DFT results

1. hexagonal Sn3AgLa5 [P63/mcm, hexagonal]: DFT-r2SCAN La 5d PDOS at EF (states/eV/La atom) 0.73, La 4f PDOS at EF (states/eV/La atom) 0.058, Ag 4d PDOS at EF (states/eV/Ag atom) 0.015, Sn 5s PDOS at EF (states/eV/Sn atom) 0.008, Sn 5p PDOS at EF (states/eV/Sn atom) 0.12
2. LaMg2Ag [Cmcm]: DFT-r2SCAN La 5d PDOS at EF (states/eV/La atom) 1.31, La 4f PDOS at EF (states/eV/La atom) 0.11, Ag 4d PDOS at EF (states/eV/Ag atom) 0.028
3. tetragonal IrMoNb14 [P4/mmm, tetragonal]: DFT-r2SCAN Nb 4d PDOS at EF (states/eV/Nb atom) 0.85, Mo 4d PDOS at EF (states/eV/Mo atom) 0.70, Ir 5d PDOS at EF (states/eV/Ir atom) 0.32
4. orthorhombic Ga3MgCa3 [Cmcm, orthorhombic]: DFT-r2SCAN Ca 3d PDOS at EF (states/eV/Ca atom) 0.46, Ga 4s PDOS at EF (states/eV/Ga atom) 0.035, Ga 4p PDOS at EF (states/eV/Ga atom) 0.76
5. hexagonal Rh3Co3CaAs4 [P-6m2, hexagonal]: DFT-r2SCAN Ca 3d PDOS at EF (states/eV/Ca atom) 0.15, Co 3d PDOS at EF (states/eV/Co atom) 0.81, Rh 4d PDOS at EF (states/eV/Rh atom) 0.41, As 4s PDOS at EF (states/eV/As atom) 0.022, As 4p PDOS at EF (states/eV/As atom) 0.25
6. orthorhombic IrMoTi3 [Cmcm, orthorhombic]: DFT-r2SCAN Ti 3d PDOS at EF (states/eV/Ti atom) 0.34, Mo 4d PDOS at EF (states/eV/Mo atom) 0.22, Ir 5d PDOS at EF (states/eV/Ir atom) 0.094
7. orthorhombic ZnMg2Ca [Cmcm, orthorhombic]: DFT-r2SCAN Ca 3d PDOS at EF (states/eV/Ca atom) 0.67, Zn 3d PDOS at EF (states/eV/Zn atom) 0.004
8. tetragonal Ga5RhTi [P4/mmm, tetragonal]: DFT-r2SCAN Ti 3d PDOS at EF (states/eV/Ti atom) 0.99, Rh 4d PDOS at EF (states/eV/Rh atom) 0.26, Ga 4s PDOS at EF (states/eV/Ga atom) 0.052, Ga 4p PDOS at EF (states/eV/Ga atom) 0.16